DFT results

formula	symmetry	system	method	ionisation energy [eV]
CuAu-ordered Ga2AsP(100) surface	-	terminated by GaAs over GaP, from the bulk band edges	hybrid DFT (HSE06)	5.47
gadolinium titanium oxide (Gd2Ti2O7)	C2/m, no. 12	(110) facet, terminated by O over O and Gd, from the bulk band edges	hybrid DFT (HSE06)	7.80
FeK2P2O7(001) surface	P-421m, no. 113	terminated by 2 K over 2 O, from the bulk band edges	hybrid DFT (HSE06)	2.87
Ba3B2N4(011) surface	P212121, no. 19	terminated by Ba over N, from the bulk band edges	DFT (r2SCAN)	2.39
SrZn2F6	C2/m	(110) surface, ending in F over F and Zn, from the bulk band edges	DFT (r2SCAN)	7.92
YSr2SbO6(10-14) surface	R-3, no. 148	terminated by O over O and Sr2YSbO2, from the bulk band edges	DFT (r2SCAN)	6.53
SrGaSbO	P63mc	(10-10) surface, ending in half a plane of Ga2O2 over SrSb, from the bulk band edges	DFT (r2SCAN)	3.76
rubidium scandium chromium oxide (RbScCr2O8)	P-3m1, no. 164	(10-10) facet, terminated by O (out of CrO2) over CrO (out of CrO2) and 2 O, from the bulk band edges	DFT (r2SCAN)	9.03